Computed values

With r²SCAN, we obtain for TiSrF6 (Fm-3m, cubic) an a-axis length of 8.581 angstrom. Calculations on Au7AgGa2Sb2 (I4/mmm) with r²SCAN yield an a-axis length of 4.006 angstrom and a cell parameter along the c axis of 31.59 angstrom.